{"formula": "AlFe2Mn", "sg": "I4/mmm, #139", "case": "+1.5% (100) biaxial strain", "xc": "PBEsol", "maximum phonon frequency at Γ (simulation cell) [1/cm]": 399.3, "maximum site-projected spin moment [Bohr magnetons]": 2.130, "E_strain [meV/atom]": 7.354, "average in-plane stress (σ_xx + σ_yy)/2 (tensile > 0) [GPa]": 6.922}
{"formula": "RuHfSr2O6", "sg": "P4/mcc, #124", "xc": "SevenNet-0 (machine-learned potential)", "maximum phonon frequency at Γ (simulation cell) [1/cm]": 785.5, "relative energy vs. I4/m ordering [meV/atom]": 11.87}
{"formula": "In2TeS", "sg": "Ama2", "xc": "PET-OMat-S (machine-learned potential)", "maximum phonon frequency at Γ (simulation cell) [1/cm]": 284.2, "relative energy vs. Fmmm ordering [meV/atom]": 0.154}
{"formula": "TiCaO3", "sg": "I4/mcm, #140", "case": "keeping the SrTiO3 lattice", "xc": "PBE", "maximum phonon frequency at Γ (simulation cell) [1/cm]": 741.6}